Calculated properties

[r2SCAN ΔSCF] wurtzite BeO, vacancy-B pair (V(Be)–B(Be)), charge -1, atom: O with 3 Be at 1.53 to 1.55 Å, 1.8 Å from the defect (remark: such values missed their lab check): O 1s XPS chemical shift relative to the defect-free host = -2.19 eV, O 1s BE shift due to initial-state effects, relative to the perfect lattice = -2.30 eV, final-state relaxation contribution to the O 1s BE shift from the perfect-lattice value = 0.11 eV